DFT results

At the PBE+D3(BJ) level, trigonal In3GaTe2Se2 in P3m1 (remark: doubtful: the gap is so narrow that the bands may be crossed or inverted) shows a calculated bandgap energy of 0.13 eV.